First-principles data

Ti3InN [#221], uniaxially strained by +1.5% along [110] by vdW-DF-cx → energy relative to the unstrained cell 0.205 meV/atom, uniaxial stress, positive in tension 0.824 GPa
anti-K2NiF4-type Ca4Bi2O, +3% axial strain along [001] at fixed cross-section by PBE+D3(BJ) → energy relative to the unstrained cell 5.986 meV/atom, uniaxial stress, positive in tension 2.317 GPa
cubic BaTiO3, (110)-plane biaxial strain: +1.6% by DFT (PBE) → energy relative to the unstrained cell 6.785 meV/atom, mean in-plane stress, positive in tension 5.271 GPa
ordered Ga0.75Al0.25As [#115], (001)-plane biaxial strain: -1% by DFT (PBE) → energy relative to the unstrained cell 1.612 meV/atom, mean in-plane stress, positive in tension -1.106 GPa
NbWO4 [#65], [001]–[100] shear strain: +4.5% by DFT (PBEsol) → energy relative to the unstrained cell 9.696 meV/atom, shear stress 6.062 GPa
NbSiC2 [#156], (11-20)-plane biaxial strain: -1.2% by PET-OMat-S (machine-learned potential) → energy relative to the unstrained cell 4.540 meV/atom, mean in-plane stress, positive in tension -4.815 GPa
ordered ZnS0.5Se0.25Te0.25 [#25], (010)-plane biaxial strain: -1% by Stillinger-Weber (force field) → energy relative to the unstrained cell 2.111 meV/atom, mean in-plane stress, positive in tension -1.500 GPa
SiGe [R3m], +2.4% biaxial strain in the (0001) plane by DFT (PBEsol) → energy relative to the unstrained cell 14.04 meV/atom, mean in-plane stress, positive in tension 4.214 GPa
Zn7S4Se3 [#160], (0001)-plane biaxial strain: -0.8% by MACE-MPA-0 (machine-learned potential) → energy relative to the unstrained cell 1.158 meV/atom, mean in-plane stress, positive in tension -1.085 GPa
SnSi2O6 [#5], uniaxially strained by -1% along [100] by rigid-ion Morse (force field) (remark: doubtful: it relaxed to a cell whose proportions differ from the given one's by over 8%) → energy relative to the unstrained cell 0.218 meV/atom, uniaxial stress, positive in tension -0.407 GPa
ordered W0.5Mo0.5O3 [#103], (001)-plane biaxial strain: -1% by DFT-LDA (remark: doubtful: it includes the strain energy of another functional's geometry) → energy relative to the unstrained cell -0.926 meV/atom
ordered LiCd0.5Zn0.5F3 [#146], uniaxially strained by +2.4% along [11-20] by SevenNet-0 (machine-learned potential) → energy relative to the unstrained cell 1.475 meV/atom, uniaxial stress, positive in tension 1.661 GPa
TaNbVN3 [#156], (0001)-plane biaxial strain: +2.4% by DFT (PBE) → energy relative to the unstrained cell 25.38 meV/atom, mean in-plane stress, positive in tension 15.94 GPa
GeSi3 [C2], -4.5% biaxial strain in the (001) plane by Tersoff (force field) → energy relative to the unstrained cell 45.18 meV/atom, mean in-plane stress, positive in tension -7.562 GPa
ordered MoSe0.5Te1.5, freestanding sheet, uniaxially strained in-plane by +1%, normal to a shortest lattice vector, remaining dimensions unchanged by Stillinger-Weber (force field) → energy relative to the unstrained cell 0.984 meV/atom, uniaxial stress, positive in tension 0.882 N/m
Na4TiP2O9 [#67], +2% axial strain along [001] at fixed cross-section by DFT (PBEsol) → energy relative to the unstrained cell 1.488 meV/atom, uniaxial stress, positive in tension 1.843 GPa
ordered Sn0.25Ge0.5Si0.25O2 [#2], (001)-plane biaxial strain: +1% by rigid-ion Morse (force field) → energy relative to the unstrained cell 2.841 meV/atom, mean in-plane stress, positive in tension 4.563 GPa
ordered InP0.5As0.5 [#31], +1% axial strain along [100] at fixed cross-section by GFN1-xTB (tight binding) → energy relative to the unstrained cell 0.781 meV/atom, uniaxial stress, positive in tension 0.883 GPa
Pb2NiWO6 [#225], uniaxially strained by +1% along [001] by MACE-MPA-0 (machine-learned potential) → energy relative to the unstrained cell 0.620 meV/atom, uniaxial stress, positive in tension 1.505 GPa
Nowotny–Juza LiZnP, (001)-plane biaxial strain: +2% by PET-OMAD-S (machine-learned potential) → energy relative to the unstrained cell 5.219 meV/atom, mean in-plane stress, positive in tension 2.706 GPa
BaCaW2O8 [I-4], -0.5% biaxial strain in the (001) plane by PET-OMAD-S (machine-learned potential) → energy relative to the unstrained cell 0.295 meV/atom, mean in-plane stress, positive in tension -0.648 GPa
TaNb2Ru3 [#123], (100)-plane biaxial strain: -2.4% by SevenNet-0 (machine-learned potential) → energy relative to the unstrained cell 0.860 meV/atom, mean in-plane stress, positive in tension -0.303 GPa
ordered Mg0.75Zn0.25O [#221], -4.5% axial strain along [111] at fixed cross-section by DFT (PBE) → energy relative to the unstrained cell 21.18 meV/atom, uniaxial stress, positive in tension -15.36 GPa
Ge5Si9 [#5], (001)-plane biaxial strain: +0.8% by MACE-MPA-0 (machine-learned potential) → energy relative to the unstrained cell 1.211 meV/atom, mean in-plane stress, positive in tension 1.129 GPa
ordered PbS0.5Se0.5 [#129], (001)-plane biaxial strain: -1.5% by PET-MAD-S 1.6 (machine-learned potential) → energy relative to the unstrained cell 5.592 meV/atom, mean in-plane stress, positive in tension -2.209 GPa
hexagonal-diamond Ge [P63/mmc], -0.8% biaxial strain in the (10-10) plane by Tersoff (force field) → energy relative to the unstrained cell 1.615 meV/atom, mean in-plane stress, positive in tension -1.450 GPa
AlN, uniaxially strained by +1% along [1-100] by MEAM (force field) → energy relative to the unstrained cell 0.606 meV/atom, uniaxial stress, positive in tension 1.867 GPa
PdNiGe2 [P21/m], +3% biaxial strain in the (001) plane, other dimensions held by PET-OMAD-S (machine-learned potential) → energy relative to the unstrained cell 24.10 meV/atom, mean in-plane stress, positive in tension 8.249 GPa
cubic BaSnO3 [#221], uniaxially strained by -0.75% along [110] by PBE+rVV10L → energy relative to the unstrained cell 0.655 meV/atom, uniaxial stress, positive in tension -1.762 GPa
ScTlS2 [#194], (10-10)-plane biaxial strain: +2% by r2SCAN meta-GGA → energy relative to the unstrained cell 6.395 meV/atom, mean in-plane stress, positive in tension 2.147 GPa
Hf2VCN2 [#71], (001)-plane biaxial strain: +1.2% by PET-MAD-S 1.6 (machine-learned potential) → energy relative to the unstrained cell 4.929 meV/atom, mean in-plane stress, positive in tension 5.861 GPa
LiSbO3 [#148], (11-20)-plane biaxial strain: -4.5% by DFT (PBE) → energy relative to the unstrained cell 22.85 meV/atom, mean in-plane stress, positive in tension -7.255 GPa